1. BaSrZr2O6 in Imm2: rigid-ion Morse (force field) highest zone-centre vibration of the computed cell 944.2 cm⁻¹, energy of mixing from SrZrO3 and BaZrO3 in the Imma structure 9.073 meV/atom
2. Si2CGe in P3m1: PBE (remark: doubtful) density of states within about 0.4 eV of the Fermi level 0.136 states/eV per atom
3. Nb2WCN2 in P3m1: r2SCAN density of states within about 0.2 eV of the Fermi level 0.146 states/eV per atom
4. CuO, (101) slab, about 8 Å thick, with selenium in place of the outermost oxygen: PBE+U (remark: doubtful) work function 5.09 eV
5. Sr3AlN3 in P63/m: PBE+D3(BJ) calculated band gap 0.56 eV
6. Pt3Au2Cu, (100) slab, approximately 9 Å thick, indexed in the unit cell of the ordered structure: r2SCAN calculated band gap 0.00 eV
7. Zr2Fe in I4/mcm: BLYP density of states within about 0.2 eV of the Fermi level 0.985 states/eV per atom
8. WAlBi in I4mm, (100) surface plane, 3.5 Å thick film: PBE (remark: doubtful: the cells may differ in a second way, such as a distortion that only some of them made, so their differences needn't come from the stated change) work function 4.18 eV
9. Ge2SSe in Pm, sheet, 2 layers: LDA electron effective mass 0.24 electron masses
10. SiCO4 in P1: LDA (remark: doubtful: it includes the strain energy of another functional's geometry) formation energy -2.12 eV per atom
11. Hg5Se4Te in I-4m2, (100) surface plane, 6.6 Å thick film: r2SCAN ionization energy 5.32 eV
12. B2NP in R3m, (11-20) surface plane, 7.2 Å thick film: PBE ionization energy 4.90 eV
13. Sr3CrN3 in P63/m, (0001) surface plane, 13.1 Å thick film: PET-OMat-S (machine-learned potential) surface energy 0.47 J/m²
14. Zr2Mo2S7Br in Pm, dopants close together: revPBE (remark: doubtful) density of states within about 0.4 eV of the Fermi level 0.326 states/eV per atom
15. HfN in I4/mmm: PBE resistivity times mean free path, ρλ (along c) 6.592 10⁻¹⁶ Ω m²
16. LiFeP in P4/nmm, (100) surface plane, 7.3 Å thick film: r2SCAN+rVV10 (remark: doubtful) density of states within about 0.2 eV of the Fermi level 0.650 states/eV per atom
17. PtNiSi2 in P4mm, (110) surface plane, 9.2 Å thick film: PBE density of states within about 0.2 eV of the Fermi level 0.212 states/eV per atom
18. NaAlAsI in Fmmm, (110) surface plane, 11.7 Å thick film: HSE06@PBE electron affinity 3.39 eV
19. Ni2STe in R3m, 2D sheet, thickness of 2 layers: PBE+D3(BJ) mean distance to the nearest neighbour 2.317 Å, height between the outermost atoms 9.375 Å, mean spacing of the layers 6.010 Å
20. HfSn3O8 in Pmmm, neutral missing O atom (v_O) (site 2 of 4), pure-element reservoirs, 24-atom supercell: PBEsol formation energy 4.22 eV
21. CaGe2 in P-3m1, (11-20) surface plane, 14.2 Å thick film: rev-vdW-DF2 (remark: doubtful: the k-mesh, or the interpolation on it, may be too coarse) work function 4.30 eV
22. HfTi5N6 in P-1: r2SCAN lattice constant a 3.037 Å, lattice constant b 6.070 Å, lattice constant c 6.795 Å
23. Ge3Si3N8 in Imm2, neutral N vacancy (site 2 of 4), 28-atom cell, from the pure elements: PBE+D3 (remark: doubtful: it includes the strain energy of another functional's geometry) formation energy 3.25 eV
24. rutile GeO2 in P42/mnm, In substituting for Ge, 1 in 8: PBEsol lattice constant a 4.503 Å, lattice constant c 2.935 Å, mean distance from the doped site to its 6 nearest neighbours 2.082 Å, change in volume per atom 5.238 %
25. Zr2TiNiSi4 in Pm, Ga-for-Si substitution (Ga_Si) (10-fold site), x_Ga = 25%: WC density of states within about 0.4 eV of the Fermi level 0.548 states/eV per atom
26. PbSiGe2 in P3m1: PET-OMat-S (machine-learned potential) formation energy 0.25 eV per atom
27. Ti4Si3Ge in Fmmm, Sb substituting for Ge, 1 in 4: PBE substitution energy 0.87 eV
28. PbSnSSe in R3m, neutral Se self-interstitial (Se_i), 28 atoms per supercell: AM05 calculated gap between filled and empty levels 0.146 eV
29. HfTi2N2O in I4mm, (110) surface plane, 8.6 Å thick film: LDA mean distance to the nearest neighbour 2.068 Å, distance between the film's outermost nuclei 6.686 Å, shortest distance between two atoms 1.996 Å
30. ThSc3 in Pm-3m: r2SCAN bulk modulus 53 GPa
31. VNbO4 in Imm2, (100) surface, 4.0 Å film: MACE-MPA-0 (machine-learned potential) surface energy 0.46 J/m²
32. AcH2 in Fm-3m, (111) surface plane, 10.1 Å thick film: r2SCAN distance between the film's outermost nuclei 8.525 Å, shortest distance between two atoms 2.437 Å